[r2SCAN+rVV10 shifted to the HSE06 gap] KAsS3 [P21]: long-wavelength refractive index = 2.34, high-frequency relative permittivity = 5.46, n(589 nm) = 2.53, long-wavelength Δn = 0.290, Δn at 589 nm = 0.410, lowest photon energy with direct absorption coefficient α_dir ≥ 1 μm⁻¹ = 2.75 eV